Computed values

GeSnTe2 in P4/mmm, +3% shear strain between [001] and [110] / r²SCAN / R at 589 nm 71.10 % / index of refraction at 589 nm 3.461 / k at 589 nm 5.292 / index of refraction at 193 nm 1.596 / k at 193 nm 1.441
CdZnPbO4 in P2/m / PBEsol / R at 589 nm 20.91 % / index of refraction at 589 nm 2.566 / k at 589 nm 0.512 / index of refraction at 193 nm 2.137 / k at 193 nm 1.066
Ge$_5$S$_2$SeTe$_2$ in I4mm / LAK / R at 589 nm 56.67 % / index of refraction at 589 nm 3.889 / k at 589 nm 3.464 / index of refraction at 193 nm 0.923 / k at 193 nm 2.056
HfTiP in P$\bar{6}$2m, +1% uniaxial deformation along [11$\bar{2}$0] / PBEsol / R at 589 nm 58.67 % / index of refraction at 589 nm 2.708 / index of refraction at 193 nm 2.119 / k at 193 nm 2.109
Sr2BiSbO6 in R-3, on the lattice of Ca2BiSbO6 / HSE06+BSE / R at 589 nm 15.61 % / index of refraction at 589 nm 2.306
La$_2$Mg$_5$Si$_3$ in P4mm / r²SCAN / R at 589 nm 51.40 % / index of refraction at 589 nm 3.432 / k at 589 nm 2.933 / index of refraction at 193 nm 0.819 / k at 193 nm 2.088
Co3GaAl2 in I4/mmm, I4/mmm order with 67% unlike pairs / PBEsol / R at 589 nm 47.89 % / index of refraction at 589 nm 2.662 / k at 589 nm 2.650 / index of refraction at 193 nm 2.630 / k at 193 nm 2.403
CuAl2-type dichromium boride / WC / R at 589 nm 60.25 % / index of refraction at 589 nm 3.687 / k at 589 nm 3.891 / index of refraction at 193 nm 1.287 / k at 193 nm 2.395